Computed values

Compound; Symmetry; Case; Method; Result
Ge2 Ni1 Pd1; Pmn2₁, #31; biaxially strained by +3.6% in the (001) plane, cell otherwise fixed; DFT (PBEsol); "DOS within ~0.2 eV of E_F 0.315 states/eV per atom; ΔE vs. the undeformed cell 34.67 meV atom⁻¹; mean in-plane normal stress in the tension-positive convention 9.218 GPa"
MnP-type WP; -; at a pressure of 12 GPa; LDA (VWN); DOS within ~0.2 eV of E_F 0.402 states/eV per atom
Nb3 W1; R3̄m, #166; -; DFT (PBE); "DOS within ~0.2 eV of E_F 1.137 states/eV per atom; average Fermi velocity 5.519 10⁵ m/s"
ordered AgAsS₁.₅Te₁.₅; Cm, #8; using the Ag₂Sb₂S₃Te₃ cell parameters; LAK; DOS within ~0.2 eV of E_F 0.286 states/eV per atom
Co3 Fe4 Pt1; Cmmm, #65; -; DFT (PBE); "DOS within ~0.2 eV of E_F 0.990 states/eV per atom; spin polarization P close to the Fermi level -69.62 %; highest spin moment of any atom 2.815 Bohr magnetons"
hcp Zn; -; [0001] axis strained uniaxially by -1%; PBE+D3(BJ); "DOS within ~0.2 eV of E_F 0.191 states/eV per atom; average Fermi velocity 14.67 10⁵ m/s; ΔE vs. the undeformed cell 0.548 meV atom⁻¹; longitudinal stress in uniaxial tension (+) or compression (−) -0.870 GPa"
ordered PdGe₀.₅Si₀.₅; Pmc2₁, #26; shear strain of +1.5% between the [001] and [010] directions; DFT (PBEsol); DOS within ~0.2 eV of E_F 0.255 states/eV per atom
tetragonal SnP; -; -; WC; "DOS within ~0.2 eV of E_F 0.253 states/eV per atom; average Fermi velocity 13.47 10⁵ m/s"